Computed values

crystal & space group & system & method & lowest zone-centre optic mode frequency (negative when imaginary) [1/cm] \\
\hline
Co$_{3}$Ni$_{5}$Si$_{8}$ & Pm, no. 6 & - & GFN1-xTB (tight binding) & 71.20 \\
ZnAg3 & Cmmm & - & PET-MAD-S 1.6 (machine-learned potential) & 37.05 \\
Zn$_{2}$SeTe & P3m1, no. 156 & at 6 GPa & PW91 & 31.35 \\
Li3As & P6/mmm & - & DFT-LDA & 31.29 \\